Task: estimate the rev-vdW-DF2 result for Sn3GeP4 [C2/m].
Answer: energy of mixing ΔE_mix (reference states: GeP and SnP, both in space group R-3m) 16.26 meV per atom